{"compound": "NdPmBr3", "space_group": "C2/m", "method": "r2SCAN+rVV10 shifted to the HSE06 gap", "refractive index at long wavelengths": 2.85, "electronic permittivity": 8.12, "refractive index at 589 nm": 2.92, "birefringence at long wavelengths": 0.233, "birefringence at 589 nm": 1.536, "onset of direct absorption at 1 per μm [eV]": 1.11}